theta-aluminum(III) oxide (C2/m, monoclinic), complex of Hf at the Al position and an Al vacancy defect (HfAl–VAl), charge +1, spin 3/2, on the Al site with 4 O at a mean 1.77 Å and the Al site with 4 O at a mean 1.77 Å, about Cs symmetry, nucleus: Al with 6 O at 1.87 to 2.00 Å, 1.89 Å from the atom with the most spin, mean of 2 alike by r2SCAN on HSE06 geometries (remark: the ground state is unsure; the isotropic part lacks core polarization) → ²⁷Al isotropic hyperfine coupling constant -7.61 MHz, b(²⁷Al) = (A_∥ − A_iso)/2 0.31 MHz
2H-aluminium nitride, Zn at the Al position (ZnAl), charge 0, spin 1/2, about C3v symmetry, nucleus: Al with 4 N at 1.87 to 1.90 Å, 1.9 Å from the atom with the most spin, mean of 3 alike by PBEsol on HSE06 geometries (remark: the isotropic part lacks core polarization) → ²⁷Al isotropic hyperfine coupling constant -15.8 MHz, b(²⁷Al) = (A_∥ − A_iso)/2 0.62 MHz